First-principles data

Within r2SCAN molecular dynamics, the recoil ejection of O from the surface of amorphous SiO2 with 4.1 Si-CH3 per nm² (outward normal impulse on the oxygen atom, bound to the surface via 2 silicon neighbors and recessed 1.86 Å from the highest atom, recoil energy 10.5 eV, one trajectory in a 1.45 nm² cell at 0 K) (remark: a learned potential made the glass) is found to have a magnetisation integrated within the O's atomic spheres at t = 86.98 fs of 1.56 Bohr magnetons, a magnetisation integrated within the O's atomic spheres at t = 107.98 fs of 1.55 Bohr magnetons and a magnetisation integrated within the O's atomic spheres at t = 127.48 fs of 1.56 Bohr magnetons.